* Cs4Sb2S5 in C2: r2SCAN+rVV10 calculated E_g 2.6 eV
* AlCl₆Fr₃ in P2₁/m: DD-RSH-CAM with spin-orbit coupling calculated E_g 7.6 eV
* AgCa₂Se₄Y in I4/mmm: DFT-PBEsol calculated E_g 0.5 eV
* F₇Mg₂Y in P3̄1m: DFT-HSE06 calculated E_g 8.3 eV
* ZrFe2H4 in I41/a: DFT-r2SCAN calculated E_g 0.0 eV
* Rb2MgSiS4 in F222: DFT-HSE06 calculated E_g 4.2 eV
* CrMoO₆Sr₂ in I4/m: r2SCAN+U+rVV10 calculated E_g 0.9 eV
* GeLi₂PbS₄ in I4̄2m: DFT-HSE06 calculated E_g 3.0 eV; vs experimental value: band gap 2.41 eV (tetragonal)
* CrFeO₄Zn in Imma: r2SCANh calculated E_g 2.1 eV
* KNO₃ phase II: DFT-HSE06 calculated E_g 5.0 eV
* Ni₃O₁₂Sb₂Sr₂ in C2/m: DFT-r2SCAN calculated E_g 0.6 eV
* Ca3InN3 in P63/m: DFT-HSE06 calculated E_g 1.4 eV
* LiAlS2 in Pna21: DD-r2SCANH calculated E_g 6.3 eV
* K₂O₂Zn in Ibam: DFT-HSE06 calculated E_g 3.8 eV
* O₃Pb₂Rb₂ in I2₁3: DFT-HSE06 calculated E_g 2.5 eV
* MnCl2 in C2/m: DFT-PBE calculated E_g 2.0 eV